Simulation summary

compound, symmetry, case, method, remark, result
rhombohedral LaAlO3, R-3c, F on O's site next to a vacancy of Al, HSE06 hybrid DFT, the host may rearrange around F_O–v_Al(+2); the host may rearrange around v_Al(+2); a lower state of v_Al(+2) may be missing; a level of F_O–v_Al may be missing, binding energy (positive if they attract) (Fermi level at the valence band's top) 0.24 eV
h-BN, "P63/mmc, no. 194", C_N–Va_N center, HSE06 hybrid DFT, -, binding energy (positive if they attract) (C_N(-1) + v_N(-1) → C_N–v_N(-2)) -0.51 eV
alpha-Al2O3, -, Cl_O–La_Al center, r2SCAN meta-GGA, Cl_O–La_Al(-1) is lower with its parts further apart; the host may rearrange around Cl_O–La_Al(-1); the host may rearrange around Cl_O(-1), binding energy (positive if they attract) (Cl_O(-1) + La_Al(0) → Cl_O–La_Al(-1)) 0.62 eV
low quartz (SiO2), -, Al_Si–Al_Si center, HSE06 hybrid DFT, -, binding energy (positive if they attract) (Al_Si(0) + Al_Si(0) → Al_Si–Al_Si(0)) 0.50 eV